{"compound": "triclinic TlHSnF6", "space_group": "P1", "method": "DFT-PBEsol", "low-frequency dielectric constant": 9.9}
{"compound": "RbLiMgSe2", "space_group": "I-4m2", "method": "DFT-r2SCAN", "low-frequency dielectric constant": 8.6}